* Cu (Fm-3m), under a constant hydrostatic pressure of 4 GPa, in tension along [111], other stresses relaxed, stress and strain counted from the hydrostatic state: DFT (r2SCAN) transverse strain (perpendicular to the load and to [1-10], at 1% tensile strain) -0.3 %, transverse strain (perpendicular to the load and to [1-10], at 2.5% tensile strain) -0.6 %, transverse strain (perpendicular to the load and to [1-10], at 5% tensile strain) -1.1 %, transverse strain (perpendicular to the load and to [1-10], at 7.5% tensile strain) -1.5 %, transverse strain (perpendicular to the load and to [1-10], at 10% tensile strain) -1.9 %
* Au (Fm-3m), in tension along [111], other stresses relaxed: DFT (r2SCAN) (remark: past the first instability in r2SCAN) transverse strain (perpendicular to the load and to [1-10], at 18.8% tensile strain) -4.5 %, transverse strain (perpendicular to the load and to [1-10], at 20% tensile strain) -4.7 %
* PtAl2 (Fm-3m, No. 225), fluorite-type structure, in tension along [111], other stresses relaxed: DFT (r2SCAN) (remark: past the first instability in r2SCAN) transverse strain (along [1-10], at 32.5% tensile strain) -8.8 %, transverse strain (along [1-10], at 35% tensile strain) -9.0 %, transverse strain (along [1-10], at 37.5% tensile strain) -9.1 %
* CoSi2 (Fm-3m), fluorite-type structure, in tension along [110], other stresses relaxed: DFT (r2SCAN) (remark: past the first instability in r2SCAN) transverse strain (perpendicular to the load and to [001], at 15% tensile strain) -0.6 %, transverse strain (perpendicular to the load and to [001], at 16.2% tensile strain) -1.0 %, transverse strain (perpendicular to the load and to [001], at 16.9% tensile strain) -2.6 %, transverse strain (perpendicular to the load and to [001], at 17.2% tensile strain) -3.2 %, transverse strain (perpendicular to the load and to [001], at 17.5% tensile strain) -11.2 %
* AlN (P63mc, No. 186), ordered alloy with Fe substituting for 1 of 8 Al atoms, wurtzite structure, neutral Al7FeN8 cell of symmetry P3m1, in tension along [0001], other stresses relaxed: DFT (r2SCAN) transverse strain (perpendicular to the load and to [2-1-10], at 15% tensile strain) -1.6 %, transverse strain (perpendicular to the load and to [2-1-10], at 17.5% tensile strain) -1.5 %
* SrTiO3 (Pm-3m, No. 221), cubic perovskite structure, in tension along [100], other stresses relaxed: DFT (r2SCAN) (remark: in r2SCAN the structure is unstable, or nearly so, even before it's strained) transverse strain (along [010], at 15% tensile strain) -2.6 %, transverse strain (along [010], at 17.5% tensile strain) -2.9 %, transverse strain (along [010], at 20% tensile strain) -3.2 %, transverse strain (along [010], at 22.5% tensile strain) -3.4 %, transverse strain (along [010], at 25% tensile strain) -3.6 %, transverse strain (along [010], at 27.5% tensile strain) -3.8 %
* Ta (Im-3m, No. 229), in tension along [221], other stresses relaxed: DFT (r2SCAN) (remark: past the first instability in r2SCAN) transverse strain (perpendicular to the load and to [1-10], at 22.5% tensile strain) -8.6 %, transverse strain (perpendicular to the load and to [1-10], at 25% tensile strain) -9.6 %, transverse strain (perpendicular to the load and to [1-10], at 27.5% tensile strain) -10.4 %, transverse strain (perpendicular to the load and to [1-10], at 30% tensile strain) -11.8 %, transverse strain (perpendicular to the load and to [1-10], at 32.5% tensile strain) -13.3 %, transverse strain (perpendicular to the load and to [1-10], at 35% tensile strain) -15.1 %
* GaAs (F-43m, No. 216), under a constant hydrostatic pressure of 4 GPa, in tension along [100], other stresses relaxed, stress and strain counted from the hydrostatic state: DFT (r2SCAN) transverse strain (perpendicular to the load and to [010], at 15% tensile strain) -3.8 %, transverse strain (perpendicular to the load and to [010], at 17.5% tensile strain) -4.2 %, transverse strain (perpendicular to the load and to [010], at 20% tensile strain) -4.6 %, transverse strain (perpendicular to the load and to [010], at 22.5% tensile strain) -5.0 %, transverse strain (perpendicular to the load and to [010], at 25% tensile strain) -5.4 %, transverse strain (perpendicular to the load and to [010], at 27.5% tensile strain) -6.0 %
* Ru (P63/mmc, No. 194), under a constant hydrostatic tension of 2 GPa, in tension along [2-1-10], other stresses relaxed, stress and strain counted from the hydrostatic state: DFT (r2SCAN) transverse strain (perpendicular to the load and to [0001], at 13.8% tensile strain) -3.8 %, transverse strain (perpendicular to the load and to [0001], at 15% tensile strain) -4.3 %
* Si (Fd-3m, No. 227), ordered alloy with C substituting for 1 of 8 Si atoms, neutral Si7C cell of symmetry P-43m, in tension along [111], other stresses relaxed: DFT (r2SCAN) transverse strain (perpendicular to the load and to [1-10], at 1% tensile strain) -0.2 %, transverse strain (perpendicular to the load and to [1-10], at 2.5% tensile strain) -0.4 %, transverse strain (perpendicular to the load and to [1-10], at 5% tensile strain) -0.7 %, transverse strain (perpendicular to the load and to [1-10], at 7.5% tensile strain) -1.0 %, transverse strain (perpendicular to the load and to [1-10], at 10% tensile strain) -1.3 %, transverse strain (perpendicular to the load and to [1-10], at 11.8% tensile strain) -1.4 %
* Si3N4 (P63/m), β-Si3N4-type structure, in tension along [10-10], other stresses relaxed: DFT (r2SCAN) transverse strain (along [0001], at 15% tensile strain) -0.9 %, transverse strain (along [0001], at 17.5% tensile strain) -0.9 %, transverse strain (along [0001], at 20% tensile strain) -0.9 %, transverse strain (along [0001], at 21.2% tensile strain) -0.9 %, transverse strain (along [0001], at 21.6% tensile strain) -0.9 %, transverse strain (along [0001], at 21.9% tensile strain) -0.9 %
* MoSi2 (I4/mmm), C11b structure, under a constant hydrostatic pressure of 8 GPa, in tension along [100], other stresses relaxed, stress and strain counted from the hydrostatic state: DFT (r2SCAN) (remark: past the first instability in r2SCAN) transverse strain (perpendicular to the load and to [010], at 15% tensile strain) -1.7 %, transverse strain (perpendicular to the load and to [010], at 16% tensile strain) -1.8 %, transverse strain (perpendicular to the load and to [010], at 17.5% tensile strain) -1.9 %, transverse strain (perpendicular to the load and to [010], at 20% tensile strain) -1.7 %
* GaN (P63mc, No. 186), ordered alloy with Sc substituting for 1 of 4 Ga atoms, wurtzite structure, neutral Ga3ScN4 cell of symmetry P3m1, Sc fills whole (0001) planes, in tension along [0001], other stresses relaxed: DFT (r2SCAN) transverse strain (along [2-1-10], at 15% tensile strain) -1.9 %, transverse strain (along [2-1-10], at 16.2% tensile strain) -1.9 %, transverse strain (along [2-1-10], at 17.5% tensile strain) -1.8 %
* Ir (Fm-3m, No. 225), in tension along [100], other stresses relaxed: DFT (r2SCAN) (remark: past the first instability in r2SCAN) transverse strain (perpendicular to the load and to [010], at 27.5% tensile strain) -5.5 %, transverse strain (perpendicular to the load and to [010], at 30% tensile strain) -5.8 %
* NiAl (Pm-3m), in tension along [100], other stresses relaxed: DFT (r2SCAN) transverse strain (perpendicular to the load and to [010], at 15% tensile strain) -5.5 %, transverse strain (perpendicular to the load and to [010], at 17.5% tensile strain) -6.3 %, transverse strain (perpendicular to the load and to [010], at 20% tensile strain) -7.1 %, transverse strain (perpendicular to the load and to [010], at 22.5% tensile strain) -7.9 %, transverse strain (perpendicular to the load and to [010], at 25% tensile strain) -8.5 %, transverse strain (perpendicular to the load and to [010], at 27.5% tensile strain) -9.1 %
* TaN (P-6m2, No. 187), WC-type structure, in compression along [0001], other stresses relaxed: DFT (r2SCAN) transverse strain (perpendicular to the load and to [2-1-10], at 12% compressive strain) 2.6 %, transverse strain (perpendicular to the load and to [2-1-10], at 14% compressive strain) 3.2 %, transverse strain (perpendicular to the load and to [2-1-10], at 16% compressive strain) 3.8 %, transverse strain (perpendicular to the load and to [2-1-10], at 18% compressive strain) 4.5 %, transverse strain (perpendicular to the load and to [2-1-10], at 20% compressive strain) 5.3 %
* NiSi (Pnma, No. 62), MnP-type structure, axes b < a < c, in tension along [001], other stresses relaxed: DFT (r2SCAN) transverse strain (along [100], at 1% tensile strain) 0.2 %, transverse strain (along [100], at 2.5% tensile strain) 0.5 %, transverse strain (along [100], at 5% tensile strain) 0.8 %, transverse strain (along [100], at 7.5% tensile strain) 2.1 %, transverse strain (along [100], at 10% tensile strain) 2.3 %, transverse strain (along [100], at 12.5% tensile strain) 1.7 %
* MgO (Fm-3m), in tension along [110], other stresses relaxed: DFT (r2SCAN) transverse strain (perpendicular to the load and to [001], at 1% tensile strain) 0.0 %, transverse strain (perpendicular to the load and to [001], at 2.5% tensile strain) -0.1 %, transverse strain (perpendicular to the load and to [001], at 5% tensile strain) -0.1 %, transverse strain (perpendicular to the load and to [001], at 7.5% tensile strain) 0.0 %, transverse strain (perpendicular to the load and to [001], at 10% tensile strain) 0.2 %, transverse strain (perpendicular to the load and to [001], at 12.5% tensile strain) 0.4 %
* WSi2 (I4/mmm, No. 139), C11b structure, in tension along [001], other stresses relaxed: DFT (r2SCAN) transverse strain (perpendicular to the load and to [100], at 1% tensile strain) -0.2 %, transverse strain (perpendicular to the load and to [100], at 2.5% tensile strain) -0.4 %, transverse strain (perpendicular to the load and to [100], at 5% tensile strain) -0.8 %, transverse strain (perpendicular to the load and to [100], at 7.5% tensile strain) -1.2 %
* Al (Fm-3m, No. 225), in tension along [210], other stresses relaxed: DFT (r2SCAN) transverse strain (along [001], at 15% tensile strain) -6.3 %, transverse strain (along [001], at 17.5% tensile strain) -7.9 %
* NbN (Fm-3m), in tension along [111], other stresses relaxed: DFT (r2SCAN) (remark: in r2SCAN the structure is unstable, or nearly so, even before it's strained) transverse strain (along [1-10], at 45% tensile strain) -8.7 %, transverse strain (along [1-10], at 47.5% tensile strain) -8.8 %, transverse strain (along [1-10], at 50% tensile strain) -9.0 %, transverse strain (along [1-10], at 52.5% tensile strain) -9.1 %, transverse strain (along [1-10], at 55% tensile strain) -9.2 %, transverse strain (along [1-10], at 57.5% tensile strain) -9.2 %
* LiTaO3 (R3c, No. 161), LiNbO3-type structure, in tension along [2-1-10], other stresses relaxed: DFT (r2SCAN) transverse strain (along [01-10], at 1% tensile strain) -0.1 %, transverse strain (along [01-10], at 2.5% tensile strain) -0.2 %, transverse strain (along [01-10], at 5% tensile strain) -0.3 %, transverse strain (along [01-10], at 7.5% tensile strain) -0.4 %, transverse strain (along [01-10], at 8.1% tensile strain) -0.4 %, transverse strain (along [01-10], at 8.8% tensile strain) -0.3 %
* BN (F-43m, No. 216), in tension along [100], other stresses relaxed: DFT (r2SCAN) (remark: past the first instability in r2SCAN) transverse strain (along [010], at 42.5% tensile strain) 1.3 %, transverse strain (along [010], at 45% tensile strain) 1.7 %, transverse strain (along [010], at 47.5% tensile strain) 2.1 %, transverse strain (along [010], at 50% tensile strain) 2.6 %, transverse strain (along [010], at 52.5% tensile strain) 3.1 %
* SiC (P63mc, No. 186), 4H polytype, in compression along [0001], other stresses relaxed: DFT (r2SCAN) transverse strain (perpendicular to the load and to [2-1-10], at 12% compressive strain) 1.7 %, transverse strain (perpendicular to the load and to [2-1-10], at 14% compressive strain) 2.2 %, transverse strain (perpendicular to the load and to [2-1-10], at 16% compressive strain) 2.7 %, transverse strain (perpendicular to the load and to [2-1-10], at 18% compressive strain) 3.4 %, transverse strain (perpendicular to the load and to [2-1-10], at 20% compressive strain) 4.2 %, transverse strain (perpendicular to the load and to [2-1-10], at 21% compressive strain) 4.6 %
* InP (F-43m, No. 216), in compression along [110], other stresses relaxed: DFT (r2SCAN) (remark: past the first instability in r2SCAN) transverse strain (along [001], at 21% compressive strain) 6.7 %, transverse strain (along [001], at 22% compressive strain) 5.1 %
* C (Fd-3m), in tension along [110], other stresses relaxed: DFT (r2SCAN) transverse strain (perpendicular to the load and to [001], at 1% tensile strain) 0.0 %, transverse strain (perpendicular to the load and to [001], at 2.5% tensile strain) 0.0 %, transverse strain (perpendicular to the load and to [001], at 5% tensile strain) -0.1 %, transverse strain (perpendicular to the load and to [001], at 7.5% tensile strain) -0.1 %, transverse strain (perpendicular to the load and to [001], at 10% tensile strain) -0.2 %, transverse strain (perpendicular to the load and to [001], at 12.5% tensile strain) -0.3 %
* Ge (Fd-3m, No. 227), in tension along [110], other stresses relaxed: DFT (r2SCAN) transverse strain (perpendicular to the load and to [001], at 15% tensile strain) 0.1 %, transverse strain (perpendicular to the load and to [001], at 17.5% tensile strain) 0.2 %, transverse strain (perpendicular to the load and to [001], at 20% tensile strain) 0.2 %, transverse strain (perpendicular to the load and to [001], at 22.5% tensile strain) 0.2 %, transverse strain (perpendicular to the load and to [001], at 25% tensile strain) 0.2 %, transverse strain (perpendicular to the load and to [001], at 27.5% tensile strain) 0.1 %
* TiN (Fm-3m, No. 225), in compression along [111], other stresses relaxed: DFT (r2SCAN) transverse strain (perpendicular to the load and to [1-10], at 0.8% compressive strain) 0.2 %, transverse strain (perpendicular to the load and to [1-10], at 2% compressive strain) 0.5 %, transverse strain (perpendicular to the load and to [1-10], at 4% compressive strain) 1.1 %, transverse strain (perpendicular to the load and to [1-10], at 6% compressive strain) 1.7 %, transverse strain (perpendicular to the load and to [1-10], at 8% compressive strain) 2.3 %, transverse strain (perpendicular to the load and to [1-10], at 10% compressive strain) 2.9 %
* CeO2 (Fm-3m, No. 225), fluorite-type structure, in tension along [111], other stresses relaxed: DFT (r2SCAN) transverse strain (along [1-10], at 15% tensile strain) -3.8 %, transverse strain (along [1-10], at 17.5% tensile strain) -4.1 %, transverse strain (along [1-10], at 20% tensile strain) -4.4 %
* W (Im-3m, No. 229), in tension along [210], other stresses relaxed: DFT (r2SCAN) transverse strain (along [001], at 15% tensile strain) -3.4 %
* Nb (Im-3m, No. 229), in tension along [100], other stresses relaxed: DFT (r2SCAN) transverse strain (perpendicular to the load and to [010], at 1% tensile strain) -0.3 %, transverse strain (perpendicular to the load and to [010], at 2.5% tensile strain) -0.8 %, transverse strain (perpendicular to the load and to [010], at 5% tensile strain) -1.6 %